| compound | system | theory | remark | Zn 1s binding energy shift in the initial-state approximation, relative to the Zn mean in the pristine film [eV] | initial-state chemical shift of the Zn 1s XPS binding energy from the same atom's defect-free value [eV] |
|---|---|---|---|---|---|
| amorphous InGaZnO4 | Zn atom (bonded to 4 O; 3.14 Å from the defect) at interstitial H (charge -1; as a hydroxyl; nearest metals Ga at 2.4 Å, In at 2.5 Å, In at 2.7 Å, In at 2.9 Å and In at 3.1 Å) | r2SCAN | not checked against measurements; a learned potential made the glass; metals trap two of the electrons, and in HSE06 such forms are almost never as stable as charge +1; includes a lasting rearrangement of the glass; without the cell's charged background, about 0.2 eV higher per unit of positive charge; with the core hole its sign may differ | -0.02 | -0.08 |